Simulation summary

We ran transition-state theory on rev-vdW-DF2//r2SCAN+rVV10 (no better than guessing on published processes) on the initial uptake of tricarbonyl(trimethylenemethane)ruthenium after the inhibitor CF3COOH (100 Pa; a layer with a one-molecule gap in each cell wherever it stays) on clean Ru(0001) vs. amorphous SiO<sub>2</sub> with 4.1 OH/nm² (precursor gas at 10 Pa) (remark: this method missed its lab check on sticking probabilities; first steps on ideal surfaces, not a film's selectivity; one patch of a glass that a learned potential made; the reference surface relaxed to a lower form; the slab has a lower form; this approach missed its lab check on selectivity) and found that its log10 of the uptake rate ratio of Ru(0001) to SiO<sub>2</sub> at 150 °C is -25.4.